Calculated properties

LaNiPdGa₂ (P4/nmm, tetragonal) | r2SCAN meta-GGA | nearest neighbours (Ni–Ga) 2.41 Å | nearest neighbours (Pd–Ga) 2.54 Å | nearest neighbours (La–Ni) 3.20 Å
Co₇Ni₂Ir (C2/m, monoclinic) | r2SCAN meta-GGA | net magnetic moment 1.52 μB per atom
Sr₂Ca₃Au₄ (P2₁/c, monoclinic) | r2SCAN meta-GGA | states at Fermi level with spin-orbit coupling 0.53 per eV per atom
ZrFeB₄ (Pbam, orthorhombic) | r2SCAN meta-GGA | mean Bader basin volume (Zr) 11.4 Å³ | mean Bader basin volume (Fe) 9.2 Å³ | mean Bader basin volume (B) 8.1 Å³